1. monoclinic Au₅Sb₂Sn₂ [C2/m]: GGA-PBEsol lattice constant a 13.25 Å, lattice constant b 4.440 Å, lattice constant c 8.900 Å, density 11.53 g/cm³, mean distance to the nearest neighbour 2.779 Å, β of the conventional cell 126.3 °
2. monoclinic F₈SrY₂ [C2]: HSE calculated band gap 8.89 eV
3. (100)-oriented orthorhombic As₂La₃S surface [Immm], 8.5-Å-thick slab: r2SCAN+SOC surface energy 1.20 J/m2
4. tetragonal Co₃Ni [I4/mmm], Ga dopant on a Co site (site 2 of 2), 1-in-24 replacement: r2SCAN+rVV10 density of states within about 0.4 eV of the Fermi level 0.808 states/eV per atom, spin polarisation near the Fermi level -65.93 %, net spin moment of the cell 47.11 μB, largest spin moment on one atom 1.991 μB
5. monoclinic Al₅Co₈InMn₂ [P2/m]: r²SCAN volume 11.9 Å³/atom
6. In3GaSe4 [Cm], sheet, 2 layers: r2SCAN+rVV10 (remark: doubtful) electron affinity 4.29 eV
7. rhombohedral CGe₆Si₇ [R3], Ga dopant on a Si site (site 2 of 3), 1-in-14 replacement: LDA (remark: doubtful: it includes the strain energy of another functional's geometry) substitution energy 0.34 eV
8. (110)-oriented orthorhombic AgCuLa₂ surface [Pmc2₁], 3.7-Å-thick slab: r²SCAN work function 3.44 eV
9. trigonal C₂CsPtRb [P3m1]: MACE-MPA-0 (machine-learned potential) shear modulus (Hill average) 13.87 GPa, Young's modulus (Hill average) 36.96 GPa, elastic constant C11 34.72 GPa, elastic constant C12 20.85 GPa, elastic constant C13 5.85 GPa, elastic constant C33 289.5 GPa
10. Pt [Fm-3m], (311) surface, 3.5 Å film: LDA density of states within about 0.2 eV of the Fermi level 1.863 states/eV per atom
11. In3Ga3SeTe5 [Cm], Hg substituting for Ga (site 2 of 3), 1 in 9: r2SCAN+D3(BJ) substitution energy 1.11 eV
12. orthorhombic In₄LaPd₂Y [Amm2]: HSE (remark: doubtful: it includes the strain energy of another functional's geometry) formation energy -0.83 eV/atom